Bi on Cd's site in Cd2ZnTe2Se (Cmc21) was studied in the study of a defect in HSE06 (with r²SCAN's lattice and size correction), where its E<sub>C</sub> − E<sub>D</sub> (HSE06) equals 0.05 eV and its distance of the deepest charge transition level from the closer band edge, calculated with HSE06 equals 0.05 eV.